DFT results

| Compound | System | Functional | Remark | Mean ICOHP per I-Si bond, added I with 1 Si neighbors [eV] | avg. I-Si bond order from ICOBI, added I on 1 Si |
|---|---|---|---|---|---|
| H-terminated Si(110) (one H per top Si atom) with 2.4 H per nm² replaced by I | 1.25 nm² cell | r²SCAN+rVV10 | from a provisional projection | -5.14 | 0.92 |